DFT results

| formula | space group | system | functional | remark | result |
|---|---|---|---|---|---|
| orthorhombic Au2Cu(010) surface | Pnma | t_film = 8.0 Å | r2SCAN meta-GGA | - | DOS near EF (about ±0.2 eV) 0.337 states/eV per atom |
| tetragonal Ca5Pd4Rh(110) surface | P4/mmm | t_film = 5.0 Å | DFT (PBEsol) | - | DOS near EF (about ±0.2 eV) 0.466 states/eV per atom |
| tetragonal AlFe2(001) surface | I41/amd | t_film = 11.2 Å | DFT-LDA | - | DOS near EF (about ±0.2 eV) 0.842 states/eV per atom; spin polarisation near the Fermi level -51.67 %; largest on-site spin moment 2.284 μB |
| tetragonal Nb8Ni(100) surface | I4/mmm | t_film = 19.1 Å | BEEF-vdW | - | DOS near EF (about ±0.2 eV) 1.094 states/eV per atom |
| orthorhombic PtRhW(110) surface | Imm2 | t_film = 8.9 Å | HSE06 hybrid DFT | - | DOS near EF (about ±0.2 eV) 0.607 states/eV per atom |
| Zr2TiN | Immm | (100) surface, 9.9 Å film | DFT (PBEsol) | - | DOS near EF (about ±0.2 eV) 0.921 states/eV per atom |
| WIr5Al4 | P4/mmm | - | HSE06 hybrid DFT | - | DOS near EF (about ±0.2 eV) 0.127 states/eV per atom |
| tetragonal InLaSc | P4/nmm | - | r2SCAN+SOC | - | DOS near EF (about ±0.2 eV) 1.517 states/eV per atom |
| monoclinic In2Sn(001) surface | C2/m | t_film = 6.5 Å | DFT (PBEsol) | - | DOS near EF (about ±0.2 eV) 0.424 states/eV per atom |
| trigonal Al4MgY(10-10) surface | P-3m1 | t_film = 14.3 Å | HSEsol | - | DOS near EF (about ±0.2 eV) 0.426 states/eV per atom |
| CrAl | P4/nmm | (001) surface, 11.6 Å film | HSEsol | - | DOS near EF (about ±0.2 eV) 0.133 states/eV per atom |
| tetragonal SnV8(101) surface | I4/mmm | t_film = 11.5 Å | HISS | - | DOS near EF (about ±0.2 eV) 0.469 states/eV per atom |
| hexagonal AgIn(10-10) surface | P6/mmm | t_film = 13.1 Å | r2SCAN+SOC | doubtful | DOS near EF (about ±0.2 eV) 0.375 states/eV per atom |
| La3CoGa3Ge2 | P-62m | (10-10) surface, 12.4 Å film | DFT (PBEsol) | - | DOS near EF (about ±0.2 eV) 0.553 states/eV per atom; largest on-site spin moment 0.000 μB |
| orthorhombic CuGe2Mg2Ni(010) surface | Ibam | t_film = 18.5 Å | r2SCAN meta-GGA | - | DOS near EF (about ±0.2 eV) 0.484 states/eV per atom |
| tetragonal AgY4Zn(110) surface | P4/mmm | t_film = 10.0 Å | r2SCAN+D3(BJ)-ATM | - | DOS near EF (about ±0.2 eV) 1.223 states/eV per atom |
| B2 ScZn(110) surface | - | t_film = 14.0 Å | DFT-LDA | - | DOS near EF (about ±0.2 eV) 1.145 states/eV per atom |
| LaZr8 | I4/mmm | (001) surface, 9.0 Å film | DFT-LDA | doubtful | DOS near EF (about ±0.2 eV) 1.840 states/eV per atom |
| Pt8Pd | - | (110) film, about 12 Å thick ({100} on the underlying cubic axes) | HSE06 hybrid DFT | - | DOS near EF (about ±0.2 eV) 1.212 states/eV per atom |
| monoclinic AgF6GaRb(100) surface | C2 | t_film = 8.6 Å | DFT (PBEsol) | - | DOS near EF (about ±0.2 eV) 0.584 states/eV per atom |
| IrNi | I41/amd | (001) surface, 11.2 Å film | WC | - | DOS near EF (about ±0.2 eV) 1.474 states/eV per atom |
| CoNi3Pt3 | - | (010)-oriented slab, thickness ≈ 7 Å, indices referred to the ordered cell, Pd substituted for the outermost Pt | BLYP | - | DOS near EF (about ±0.2 eV) 1.376 states/eV per atom; spin polarisation near the Fermi level -64.74 %; largest on-site spin moment 1.917 μB |
| Ca4Mg5Sc | P4/mmm | - | DFT-LDA | - | DOS near EF (about ±0.2 eV) 0.979 states/eV per atom |
| hexagonal Ir3Y2Zr(10-10) surface | P63/mmc | t_film = 4.9 Å | DFT (PBEsol) | - | DOS near EF (about ±0.2 eV) 1.028 states/eV per atom |
| tetragonal AgCa2(100) surface | I4/mmm | t_film = 3.7 Å | r2SCAN+SOC | doubtful | DOS near EF (about ±0.2 eV) 0.607 states/eV per atom |
| rhombohedral Pd3Rh2 | R-3m | - | DFT (PBEsol) | - | DOS near EF (about ±0.2 eV) 1.713 states/eV per atom; arithmetic mean of the Voigt and Reuss shear moduli 89.48 GPa; Young's modulus (Voigt–Reuss–Hill average) 238.3 GPa; C11 379.8 GPa; C12 179.6 GPa; C13 153.2 GPa |
| rhombohedral Ni3Sn4(10-11) surface | R-3m | t_film = 10.5 Å | DFT (PBEsol) | - | DOS near EF (about ±0.2 eV) 0.547 states/eV per atom |
| La6IrSn2 | P-62m | (10-10) surface, 14.7 Å film | HISS | - | DOS near EF (about ±0.2 eV) 0.816 states/eV per atom |
| monoclinic V4W5(001) surface | C2/m | t_film = 19.5 Å | DFT (PBEsol) | - | DOS near EF (about ±0.2 eV) 0.804 states/eV per atom |
| monoclinic CrRh2Te4(110) surface | C2/m | t_film = 3.8 Å | DFT (PBEsol) | - | DOS near EF (about ±0.2 eV) 0.565 states/eV per atom; spin polarisation near the Fermi level 2.28 %; largest on-site spin moment 3.167 μB |
| Hf3Co2Au3 | P-62m | (10-10) surface, 18.0 Å film | N12 | - | DOS near EF (about ±0.2 eV) 0.626 states/eV per atom |
| tetragonal BaIrP2Rh | I-4m2 | - | HISS | - | DOS near EF (about ±0.2 eV) 0.390 states/eV per atom |